Computed values

ordered Sc0.5In0.375Al0.125N (space group Pm, No. 6) by DFT (r2SCAN) → hole effective mass (harmonic mean over directions) 0.500 m_e
InGaO3 (space group R32, No. 155), -1% (0001) biaxial strain by DFT (PBEsol) (remark: doubtful) → hole effective mass (harmonic mean over directions) 2.181 m_e
KCuTiN2 (space group P-4m2) by DFT (PBEsol) → hole effective mass (harmonic mean over directions) 1.465 m_e
ordered CaTi0.5Zr0.5O3 (space group P4/mmm, No. 123) by mBJ (remark: doubtful) → hole effective mass (harmonic mean over directions) 1.601 m_e
Ca5OSe4 (space group I4/mmm) by DFT (PBEsol) → hole effective mass (harmonic mean over directions) 0.421 m_e
CdBeSSe (space group P3m1, No. 156) by DFT (PBEsol) → hole effective mass (harmonic mean over directions) 0.356 m_e, isotropic shear modulus μ (Hill approximation) 25.70 GPa, E_Hill 67.93 GPa, single-crystal elastic constant C11 85.13 GPa, single-crystal elastic constant C12 43.80 GPa
In4Te2SeS (space group P3m1) by r2SCAN+D3(BJ) → hole effective mass (harmonic mean over directions) 0.169 m_e
double perovskite Ca2TiSiO6, +1.5% (001) biaxial strain by DFT (PBE) (remark: doubtful) → hole effective mass (harmonic mean over directions) 1.073 m_e